Simulation summary

PET-OMat-S (machine-learned potential) run on scandium cobalt gallium germanide (Sc3CoGa3Ge2) (No. 189) finished: formation energy per atom = -0.67 eV atom⁻¹